First-principles data

| Crystal | Space group | Functional | Volumetric mass density [g/cm3] | Energy above the lowest-energy combination of other phases [meV atom⁻¹] | Atomization energy per atom [eV/atom] |
|---|---|---|---|---|---|
| ThAgAsO | P4/nmm | r2SCAN meta-GGA | 9.75 | -15 | 5.66 |